With r2SCAN, we obtain for NiMgGeO4 (Imma) a volumetric mass density of 5.08 g/cc, a formation energy ΔE_cp relative to the most competing phases of 65 meV atom⁻¹ and a cohesive energy (E_coh) of 5.07 eV per atom.